Simulation summary

formula; symmetry; case; functional; remark; result
Ru(0001), with a quarter layer of O in hcp hollows (2×2); -; "etch step *Ru + *OH + HBr(g) → *Ru-Br + H2O(g) (HBr turning OH into H2O; once the site has reacted with 1 HBr), 1.01 nm² surface cell"; RPBE//r2SCAN+rVV10; "not checked against measurements; the reference surface relaxed to a lower form"; "ΔE_ads before reaction (negative if bound) 0.40 eV; minimum ΔE_rxn over the sites sampled (separated reactants → separated products) -1.48 eV; reaction energy with products still adsorbed, relative to the separated reactants -0.92 eV"
rearranged form of bare monoclinic HfO2(001); -; recoil ejection of O from the surface, kick 25° from the outward normal at a random open azimuth to the O atom, which has 2 O-Hf bonds to the surface and is outermost, 1.06 nm² cell at 0 K; r2SCAN; not checked against measurements; E_removal (neutral O to infinite separation, unrelaxed) 9.71 eV
amorphous SiO2 with 4.1 OH/nm²; -; "reaction O-[C4H12NSi]* + HfCp(OMe)3 → O-Hf(C5H5)(OMe)2* + [C4H12NSi]OMe (HfCp(OMe)3 = (cyclopentadienyl)trimethoxohafnium) at a full inhibitor layer of bis(dimethylamino)dimethylsilane (bound by SiMe2(NMe2)2 + H* → SiC4H12N* + C2H7N; 2.1 per nm²), less one molecule per cell,, 1.45 nm² supercell"; HSE06-D3(BJ)//r2SCAN+rVV10; "not checked against measurements; from a constrained structure, not a true saddle; one patch of a glass that a learned potential made; the reference layer relaxed to a lower form; the slab has a lower form"; "saddle-point energy relative to the isolated reactants 0.79 eV; ETS − EIS, with the adsorbed state as initial state (IS) 1.74 eV"
Nb (columbium); Im-3m, cubic; substitutional Ga impurity; RPBE; the same calculation in PBEsol missed its lab check; isotropic elastic dipole (positive for lattice expansion) -2.9 eV
the gas-phase dissociative ionization e⁻ + GeHMe2Cl → GeHMeCl + CH3⁺ + 2 e⁻; -; -; ωB97M-V//ωB97X-D3(BJ); not checked against measurements; thermochemical onset at 0 K 13.13 eV
SiF-covered Si-terminated NiSi2(111); -; surface cell area 1.15 nm²; rev-vdW-DF2; -; "work function of the adsorbate-covered surface at 0.9 per nm² 4.95 eV; Bader net charge per adsorbed species (mean) at 0.9/nm² -0.01 e; work function of the adsorbate-covered surface at 5.2 per nm² 5.86 eV; Bader net charge per adsorbed species (mean) at 5.2/nm² 0.04 e; work function of the adsorbate-covered surface at 7.8 per nm² 5.75 eV; Bader net charge per adsorbed species (mean) at 7.8/nm² 0.09 e"
Ti2Rh; I4/mmm, tetragonal; -; r2SCAN with spin–orbit coupling + Boltzmann transport; the same calculation in r2SCAN missed its lab check; "phonon-limited electron mean free path at 295 K along the a axis, calculated as ρλ divided by the phonon-limited resistivity 15.9 nm; EMFP at 295 K, ∥ c (ρλ product / phonon-limited resistivity) 13.9 nm; a-axis electron mean free path at 295 K (current-weighted average) 16.3 nm; current-weighted electron MFP along c at 295 K 15.3 nm"
bare Cu(111); -; "reaction Ru(EtCp)2 → C14H17Ru* + H* (by C-H scission; Ru(EtCp)2 = bis(ethylcyclopentadienyl)ruthenium) at a full inhibitor layer of 1-octanethiol (bound by OctSH → C8H17S* + ½ H2; 6.1 per nm²), 1.48 nm² cell"; rev-vdW-DF2//r2SCAN+rVV10; "not checked against measurements; a structure isn't fully relaxed; a surface atom is drawn up, over an unknown barrier; from a constrained structure, not a true saddle"; "saddle-point energy relative to the isolated reactants 9.23 eV; ETS − EIS, with the adsorbed state as initial state (IS) 9.66 eV; increase in TS energy caused by the inhibitor, relative to the uninhibited surface, each at its best site 8.89 eV"
YPtP; P-6m2, hexagonal; crystal structure from r2SCAN; r2SCAN + Boltzmann transport with a constant mean free path; not checked against measurements; "orbital contribution to the transverse MR ratio (3-axis avg., B·λ = 100 T·nm) 0.23 %; orbital contribution to the transverse MR ratio (3-axis avg., B·λ = 1000 T·nm) 12 %; longitudinal orbital MR ratio [ρ(B) − ρ(0)]/ρ(0) at Bℓ = 100 T nm, three-axis mean 0.037 %; longitudinal orbital MR ratio [ρ(B) − ρ(0)]/ρ(0) at Bℓ = 1000 T nm, three-axis mean 2.2 %"
the reaction Ir(EtCp)(cod)* → Ir(EtCp)* + cod* on Ir(111); -; cod: 1,5-cyclooctadiene; optB88-vdW//rev-vdW-DF2; "the same calculation in rev-vdW-DF2 missed its lab check; DFT didn't follow the whole path"; "activation energy from the adsorbed reactant 1.70 eV; ETS − E(gas-phase reactant) 0.24 eV"
isolated Zn⁰–Ga⁰ atom pair; -; ΔE = E_pair − ΣE_atom, lowest electronic state identified; scalar-relativistic r2SCAN; not checked against measurements; "E_int at R = 1.2 Å 38.58 eV; E_int at R = 1.3 Å 24.67 eV; E_int at R = 1.4 Å 16.04 eV; E_int at R = 1.5 Å 10.43 eV; E_int at R = 1.6 Å 6.654 eV; E_int at R = 1.8 Å 2.485 eV"
a bilayer of α-In2Se3 (fourfold side up) on α-In2Se3 (fourfold side down) midway between AbBcA BaCcB and AbBcA CbAaC stacking; -; sites lettered from the bottom, anions in capitals; rev-vdW-DF2; "not checked against measurements; a layer's own planes slip at some shifts, so it may keep its form only by symmetry; sensitive to the choice of valence shells"; "stacking energy ΔE_stack relative to the AbBcA BaCcB registry 23.88 meV per unit cell; interlayer spacing d (between the facing atomic planes) 3.077 Å"